transition-state theory on r2SCAN+rVV10 (no better than guessing on published processes) predicts that the initial uptake of HfCl4 after the inhibitor ethanol (100 Pa; a layer with a one-molecule gap in each cell wherever it stays) on clean Cu(111) vs. amorphous TiO2 with 4.1 OH/nm² (precursor at 10 Pa) (remark: this method missed its lab check on sticking probabilities; first steps on ideal surfaces, not a film's selectivity; one patch of a glass that a learned potential made; the limits are for a further step that takes 1 s or no time; this approach missed its lab check on selectivity; uptake on TiO2 is rough) has a lower limit of log10 of the uptake rate on Cu(111) over that on TiO2 (150 °C) of -3.0 and a upper limit of log10 of the uptake rate on Cu(111) over that on TiO2 (150 °C) of 0.0.